loss of one Cl atom from adsorbed SiHCl3 to the Mo(110) surface, leaving SiHCl2* and Cl* by RPBE//rev-vdW-DF2 (remark: the path may rise further; it probably has a faster way to split; only an estimate, as no saddle converged; further bonds break past the saddle; the reactant is unbound in this method, so this means little; the top lies below the separated reactants or products) => activation barrier relative to the adsorbed reactant -0.18 eV
reaction Ru(EtCp)(dmpd)* → Ru(EtCp)* + dmpd* on Ru(10-11), dmpd: 2,4-dimethylpentadienyl by optB88-vdW//rev-vdW-DF2 (remark: the same calculation in rev-vdW-DF2 missed its lab check; the path may rise further; only an estimate, as no saddle converged) => activation barrier relative to the adsorbed reactant 0.52 eV, ETS − E(gas-phase reactant) -1.23 eV
the reaction CH3OH* → CH2OH* + H* on Rh(111) precovered with 6.0 CO per nm², 1.01 nm² cell by RPBE//rev-vdW-DF2 => activation barrier relative to the adsorbed reactant 0.90 eV, reverse activation barrier from the separately adsorbed products 0.65 eV, ETS(covered) − ETS(clean), both relative to the gas phase -0.21 eV